Simulation summary

With DFT (r2SCAN), we obtain for Sr3GaRhO6 (space group R-3c) a magnitude of e²qQ/h at the Ga site of 16.5 MHz, a highest Ga NQR frequency of 8.24 MHz, a Rh-site V<sub>zz</sub> of 2.98 ×10²¹ V/m², a (V<sub>xx</sub> − V<sub>yy</sub>)/V<sub>zz</sub> at the Rh site of 0.00, an O-site V<sub>zz</sub> of -6.41 ×10²¹ V/m² and a (V<sub>xx</sub> − V<sub>yy</sub>)/V<sub>zz</sub> at the O site of 0.77.
Calculations on CsNa<sub>2</sub>Cu<sub>3</sub>P<sub>2</sub> (space group R-3m, #166) with DFT (r2SCAN) yield a magnitude of e²qQ/h at the Na site of 4.13 MHz, a highest Na NQR frequency of 2.06 MHz, a Cu-site V<sub>zz</sub> of -8.74 ×10²¹ V/m², a (V<sub>xx</sub> − V<sub>yy</sub>)/V<sub>zz</sub> at the Cu site of 0.13, a magnitude of e²qQ/h at the Cu site of 46.5 MHz and a highest Cu NQR frequency of 23.3 MHz.
Calculations on Cs<sub>2</sub>LiAlBi<sub>2</sub> (space group Ibam, #72) with r2SCAN+rVV10 yield a magnitude of e²qQ/h at the Li site of 0.080 MHz, a highest Li NQR frequency of 0.041 MHz, an Al-site V<sub>zz</sub> of 0.36 ×10²¹ V/m², a (V<sub>xx</sub> − V<sub>yy</sub>)/V<sub>zz</sub> at the Al site of 0.11, a magnitude of e²qQ/h at the Al site of 1.27 MHz and a highest Al NQR frequency of 0.380 MHz.
Calculations on EuMgH<sub>4</sub> (space group Cmc2<sub>1</sub>, #36) with DFT (r2SCAN) yield a magnitude of e²qQ/h at the Mg site of 4.37 MHz and a highest Mg NQR frequency of 1.22 MHz.